Calculated properties

With RPBE, we obtain for a Si dangling bond (backed by three Si, a centre of the Pb family) near the interface of SiO2 on pseudomorphic Si0.75Ge0.25(110) with the in-plane lattice constant of Si (0.9 Å into the Si0.75Ge0.25 from interface 1, total charge 0, reaction: Si• + HF → Si-F + H) (remark: one path at one site in one model; not checked against measurements) a ΔE(∞), reactants and products each at infinite separation of 0.55 eV. With r2SCAN, we obtain for a gallium dangling bond back-bonded to three nitrogen atoms near the interface of HfO2 with the (0001) surface of GaN (0.7 Å into the GaN from interface 1, the Ga face, (0001), of GaN against HfO2, total charge 0, reaction: Ga• + H2 → Ga-H + H) (remark: one path at one site in one model; not checked against measurements) a ΔE(∞), reactants and products each at infinite separation of 1.13 eV. Calculations on a Si dangling bond (backed by two Ge and one Si) near the interface of HfO2/SiO2 on Si0.75Ge0.25(001) strained to Si (0.6 Å into the Si0.75Ge0.25 from interface 4, the lower (001) face of Si0.75Ge0.25 against SiO2, total charge 0, reaction: Si• + H2 → Si-H + H) with r2SCAN (remark: one path at one site in one model; an end point may not be fully relaxed; the same calculation in HSE06 missed its lab check) yield a ΔE(∞), reactants and products each at infinite separation of 1.32 eV. Calculations on the •Si≡Si3 defect near the HfSiO4/Si(001) interface (0.5 Å into the Si from interface 2, the lower (001) face of Si against HfSiO4, total charge 0, reaction: Si• + HF → Si-F + H) with r2SCAN+rVV10 (remark: one path at one site in one model; not checked against measurements) yield a ΔE(∞), reactants and products each at infinite separation of 0.15 eV. Calculations on the •Ge≡Ge3 defect near the GeO2/Ge(001) interface (1.5 Å into the Ge from interface 2, total charge 0, reaction: Ge• + H2 → Ge-H + H) with LC-ωPBE (remark: one path at one site in one model; not checked against measurements) yield a ΔE(∞), reactants and products each at infinite separation of 1.22 eV. Calculations on a •Si≡O_3 centre near the Si(001)/SiO2 interface (model 2) (2.6 Å into the amorphous SiO2 from interface 1, total charge 0, reaction: Si• + HF → Si-F + H) with r2SCAN (remark: one path at one site in one model; not checked against measurements) yield a ΔE(∞), reactants and products each at infinite separation of -1.11 eV. Calculations on an Ga3≡N• dangling bond near the Al2SiO5/GaN(0001) interface (1.1 Å into the GaN from interface 2, the N face, (000-1), of GaN against Al2SiO5, total charge 0, reaction: N• + H2 → N-H + H) with r2SCAN+rVV10 (remark: one path at one site in one model; not checked against measurements) yield a ΔE(∞), reactants and products each at infinite separation of -0.17 eV.